{"formula": "the 180° domain wall on (11-20) in wurtzite GaN", "case": "the armchair inversion boundary, at -1% biaxial strain across the polar axis", "xc": "r2SCAN+rVV10", "mean Ga bond length in the bulk-like region of a domain [Å]": 1.934, "average bond length of Ga at the domain wall [Å]": 1.927, "mean Ga bond length at the transition state for domain-wall motion [Å]": 1.922}
{"formula": "rutile TiO2 with 3 Ga substituting for Ti and 1 Ga interstitial per 16 formula units", "case": "energetically preferred among sampled configurations, mechanically free, P1 structure", "xc": "r2SCAN+rVV10", "remark": "not checked against measurements; the rutile cell can't hold a distortion that may lower it", "average Ga bond length [Å]": 1.970, "shortest bond distance involving gallium [Å]": 1.858, "effective number of nearest neighbors around Ga": 5.9, "average Ti bond length [Å]": 1.929, "shortest bond distance involving titanium [Å]": 1.790, "effective number of nearest neighbors around Ti": 5.3}